- RbBrCl2 (R-3m, #166), biaxially strained by +2% in the (0001) plane, cell otherwise fixed: HSE06 theoretical electronic band gap 3.79 eV